Task: estimate the r2SCAN result for AuNbTaC (space group R3̄m).
Answer: magnetic moment 0.00 Bohr magnetons per atom

Task: estimate the r2SCAN+rVV10 result for Ga₂Mg₂BaN₄ (space group P4/m).
Answer: crystallographic density Dx 5.31 g/cm³, formation energy with respect to competing phases -27 meV per atom and cohesive energy (E_coh) 4.31 eV/atom